Crystal, Symmetry, Case, Functional, Remark, Result
Ba2TiSnO6, Fm-3m, -, PBE, doubtful, orientationally averaged effective hole mass (harmonic average) 1.085 m_e
Li2Ag3, I4/mmm, "(001) biaxial strain, ε = +0.8%", PBEsol, -, a-axis length 3.237 Å; lattice parameter c 14.80 Å; mass density 7.226 g/cc; mean nearest-neighbor separation 2.690 Å; shortest Li–neighbor distance in the first coordination shell 2.679 Å; longest Li bond length in the first coordination shell 3.237 Å
SnTiO2, R-3m, -, r2SCAN, -, average electron speed at the Fermi level 4.472 10⁵ m/s
ordered Cd0.25Zn0.75O, Cm, pressurized to 4 GPa, PBE, -, orientationally averaged effective hole mass (harmonic average) 0.246 m_e